Simulation summary

Compound, Space group, Case, Theory, Remark, Result, experimental value
Pt7W, "Fm-3m, cubic", -, HSE12s, -, mean atomic volume 15.1 Å³/atom, -
AlCuS2, "P4_2/m, tetragonal", -, HLE17, doubtful: the result may have an error that comes from the set-up or the analysis, effective mass of electrons 1.22 mₑ, "AlCuS2 (I-42d): electron mass = 0.12 m_e (single crystal, exciton reflectivity analysis)"
Cs2LuScTe4, R-3m, -, HSE, -, mean atomic volume 37.3 Å³/atom, -
Ni7Ir, "Fm-3m, cubic", -, MACE-MPA-0 (machine-learned potential), -, formation energy from the elements 0.02 eV/atom, -
GaCdTiMg, "Pmmm, orthorhombic", at the lattice parameters of MgTiZnGa, GGA-PBEsol, -, transverse sound velocity vt of the polycrystalline aggregate 3.226 km/s; elastic Debye temperature θD 426.7 K, -
C5FeS5, "C2/c, monoclinic", -, LDA, -, directionally averaged hole effective mass (harmonic mean) 1.525 mₑ, -
W7Nb, "P4/mmm, tetragonal", at a pressure of 16 GPa, LDA, -, N(E) within ~0.2 eV of EF 0.377 states/eV per atom, -
SrSiCl6, "Fm-3m, cubic", -, PET-MAD-S 1.6 (machine-learned potential), -, formation energy from the elements -1.65 eV/atom, -